Calculated properties

We ran r2SCAN molecular dynamics on the recoil ejection of Ti from the surface of bare C54-TiSi2(001) (kick along the outward normal to the Ti atom, which has 2 Ti-Ti and 8 Ti-Si bonds to the surface and lies 0.07 Å below the highest atom, 1.57 nm² cell at 0 K, one trajectory after a recoil of 7.239 eV) and found that its force pulling the Ti back (at 103.02 fs) is 0.75 eV/Å and its force pulling the Ti back (at 130.84 fs) is 0.40 eV/Å.